First-principles data

| Compound | Symmetry | System | Theory | Result |
|---|---|---|---|---|
| Mo3Rh | Pm-3n | lattice parameters set to Nb3Rh values | LAK | DOS near E_F (about ±0.2 eV) 1.404 states/eV per atom |
| Sr2Ir2AlSi | P4mm | -4.5% isotropic strain within the (001) plane | SCAN | DOS near E_F (about ±0.2 eV) 0.683 states/eV per atom; energy relative to the unstrained structure 55.31 meV per atom; half-trace of the in-plane stress tensor (compression negative) -7.678 GPa |
| Si2Se3 | R-3m | - | rVV10 | DOS near E_F (about ±0.2 eV) 0.376 states/eV per atom; isotropic shear modulus μ (Hill approximation) 15.91 GPa; Young's modulus (Voigt–Reuss–Hill average) 42.23 GPa; elastic modulus C11 94.86 GPa; elastic modulus C12 33.20 GPa; elastic modulus C13 24.17 GPa |
| RuCo2Si3 | P4/mmm | - | DFT (LDA) | DOS near E_F (about ±0.2 eV) 0.488 states/eV per atom |